Calculated properties

| Crystal | Space group | Method | Remark | Formation energy referenced to the C2/m phases of Al₄SiO₈ and Ga₄SiO₈ [meV atom⁻¹] |
|---|---|---|---|---|
| Al3GaSiO8 | Cm | HSE06 | doubtful: it includes the strain energy of another functional's geometry | 10.40 |